Calculated properties

| Compound | Space group | Method | Remark | Magnetic moment per atom [Bohr magnetons per atom] |
|---|---|---|---|---|
| TbPt2Cu3 | P6/mmm | r²SCAN | 4f moments left out | 0.0 |
| DyMg2In3 | P4/mmm | r²SCAN | 4f moments left out | 0.1 |
| HfW2O8 | P2/c, #13 | HSE | - | 0.0 |
| YNiRuSi2 | I-4m2 | r²SCAN | - | 0.0 |
| LaYMg4 | F-43m | r²SCAN | - | 0.0 |
| SrCoRuO5 | P21/c | r2SCAN+U | - | 0.0 |
| PdAuIn2 | P-3m1, #164 | r²SCAN | - | 0.0 |
| K2NaAlAs2 | Ibam | r²SCAN | - | 0.0 |